Simulation summary

Formula; Symmetry; Case; Functional; Remark; Result
InAl3P4; P-43m; Au_In, ordered alloy; DFT (r2SCAN); this charge state isn't settled; Bader charge of the Au atom (defect charge 0) -0.14 e
tetragonal BaTiO3; P4mm; Au_Ba; DFT (r2SCAN); the perfect host is probably unstable at 0 K; "Bader charge of the Au atom (defect charge +1) 1.12 e; Bader charge of the Au atom (defect charge -1) 0.56 e"
Mg3CdTe4; P-43m; Au_i, ordered alloy; r2SCAN+rVV10; -; "Bader charge of the Au atom (defect charge +1) -0.56 e; Bader charge of the Au atom (defect charge -1) -1.09 e"